Calculations on ZnNi2O4 [Fd-3m] with revTPSS yield a net moment of 0.29 μB per atom.